DFT results

Hf3Ti in P4/mmm was studied in DFT (LDA), where its average volume per atom equals 19.4 Å^3/atom.